Calculated properties

| compound | system | theory | remark | result |
|---|---|---|---|---|
| non-crystalline HfO2 with 6.7 surface OH groups per square nanometer | inhibitor layer of dichlorodimethylsilane (bound by SiMe2Cl2 + H* → SiC2H6Cl* + HCl), 1.19 nm² cell | rev-vdW-DF2//r2SCAN+rVV10 | r2SCAN+rVV10 missed its lab check on layers' densities and losses; one patch of a glass that a learned potential made | saturation coverage, until sites run out or further molecules gain over 1.1 eV less than the first 3.3 molecules per nm² |
| clean TiN(100) | reaction Y(MeCp)3 → Y(MeCp)2* + MeCp* (Y(MeCp)3 = tris(methylcyclopentadienyl)yttrium) at a full inhibitor layer of butanethiol (bound by BuSH → C4H9S* + ½ H2; 5.6 per nm²), less one molecule per cell,, 1.78 nm² cell | optB88-vdW//r2SCAN+rVV10 | not checked against measurements; a surface atom is drawn up, over an unknown barrier; from a constrained structure, not a true saddle; its electronic state is in doubt; the reference layer relaxed to a lower form | transition-state energy relative to the separated reactants 6.81 eV; activation barrier from the adsorbed state 7.71 eV; shift of the transition-state energy by the inhibitor, inhibited less uninhibited surface, each at its best site 7.51 eV |
| amorphous SiO2 with a methylated surface, used as a model of SiOCH, having 2.8 Si-CH3 and 1.4 OH per square nanometer | reaction Ru(PhEt)(Et-chd) → Ru(PhEt)* + Et-chd (Ru(PhEt)(Et-chd) = (1-ethyl-1,4-cyclohexadiene)(ethylbenzene)ruthenium) at a full inhibitor layer of butylphosphonic acid (bound by BuPO3H2 + OH* → PC4H10O3* + H2O; 0.7 per nm²), 1.45 nm² cell, gas at 10 Pa | transition-state theory on r2SCAN+rVV10 | not checked against measurements; no saddle was found; one patch of a glass that a learned potential made; the products lie above the transition state; the slab may have a lower form; with estimated vibrations | log10(r_net / s⁻¹) per site at 150 °C, competing reactions neglected -35.5; log10(r_net / s⁻¹) per site at 250 °C, competing reactions neglected -27.9; log10(r_net / s⁻¹) per site at 350 °C, competing reactions neglected -22.7 |